Simulation summary

r2SCAN+U predicts that NpUO4 in No. 166 has a number of electrons in occupied 5f states per Np atom of 3.7, an occupied Np 5f band center relative to the valence band maximum of -1.76 eV, a number of electrons in occupied 2p states per O atom of 4.7 and an occupied O 2p band center relative to the valence band maximum of -4.15 eV.